Computed values

At the LDA level, monoclinic Hf₀.₅Zr₀.₅O₂ (P21/c) with uncompensated O vacancies on 3.12% of O sites (unstressed, disorder represented by a single Hf₁₆Zr₁₆O₆₂ quasirandom cell) (remark: not checked against measurements) shows a ΔE vs. Pca2_1 of -31.5 meV per formula unit. According to r2SCAN+rVV10, the monoclinic P21/c phase of Hf₀.₅Zr₀.₅O₂ with 6.25 cat.% Sn and an uncompensated O-vacancy site fraction of 3.12% (unstressed, disorder represented by a single Hf₁₅Zr₁₅Sn₂O₆₂ quasirandom cell) (remark: not checked against measurements) has a ΔE vs. Pca2_1 of -20.1 meV per formula unit. At the LDA level, tetragonal (P42/nmc) ZrO2 with Mg on 3.12% of the cation sites and compensating vacancies on 1.56% of the O sites (stress-free, one quasi-random Zr31MgO63 cell) (remark: the same calculation in r2SCAN+rVV10 missed its lab check) shows a ΔE vs. Pca2_1 of -2.2 meV per formula unit. According to r2SCAN+rVV10, Ce-substituted HfO₂ (monoclinic, P21/c) with a Ce cation fraction of 3.12% (unstressed, disorder represented by a single Hf₃₁CeO₆₄ quasirandom cell) (remark: not checked against measurements) has a ΔE vs. Pca2_1 of -36.3 meV per formula unit. At the PBEsol level, monoclinic (P21/c) HfO2 with Y on 6.25% of the cation sites, Sc on 6.25% of the cation sites and compensating vacancies on 3.12% of the O sites (stress-free, one quasi-random Hf28Y2Sc2O62 cell) (remark: not checked against measurements) shows a ΔE vs. Pca2_1 of -49.6 meV per formula unit. At the LDA level, antipolar Pbca-HfO₂ with 75% of the host cations replaced by zirconium (unstressed, disorder represented by a single Zr₂₄Hf₈O₆₄ quasirandom cell) (remark: not checked against measurements) shows a ΔE vs. Pca2_1 of -14.5 meV per formula unit. According to PBEsol, Hf₀.₅Zr₀.₅O₂:Y,Ta (6.25 and 6.25 cat%, respectively) in the monoclinic P21/c phase (unstressed, disorder represented by a single Hf₁₄Zr₁₄Y₂Ta₂O₆₄ quasirandom cell) (remark: not checked against measurements) has a ΔE vs. Pca2_1 of -50.2 meV per formula unit. According to PBEsol, Cr-substituted Pbca ZrO₂ (antipolar orthorhombic), Cr/(all cations) = 6.25%, compensating O vacancy site fraction = 1.56% (unstressed, disorder represented by a single Zr₃₀Cr₂O₆₃ quasirandom cell) (remark: not checked against measurements) has a ΔE vs. Pca2_1 of -2.2 meV per formula unit.